## monoclinic SrMo₂O₇ [C2/c]
r2SCAN results
magnetic moment per atom: 0.00 μB/atom

## rhombohedral CrO₂ [R3̄m]
r2SCAN+U results
magnetic moment per atom: 0.67 μB/atom
measured: CrO2 (rutile, P42/mnm): saturation moment per atom 0.69 μB